Co8 Ga4 Mn3 Ti1 (Pm-3m, #221); DFT (r2SCAN); density of states within about 0.4 eV of the Fermi level 0.690 states/eV per atom; spin polarisation near the Fermi level 12.10 %; largest spin moment on one atom 3.036 μB
Ag1 Hf1 Pd6 (Cmmm, #65), P4/mmm-ordered; BEEF-vdW; density of states within about 0.4 eV of the Fermi level 0.786 states/eV per atom
Fe1 Pt3 (Cmcm, #63), using the FeIr$_{3}$ cell parameters; DFT (PBEsol); density of states within about 0.4 eV of the Fermi level 1.038 states/eV per atom; largest spin moment on one atom 3.043 μB; vs lab value: unstrained Fe1 Pt3 (Cu3Au type, Pm-3m): ordered moment = 3.3 μB (for Fe, atomically ordered, neutron diffraction)
Al9 Cu4 Ir2 (P-3m1, #164); DFT (PBEsol); density of states within about 0.4 eV of the Fermi level 0.206 states/eV per atom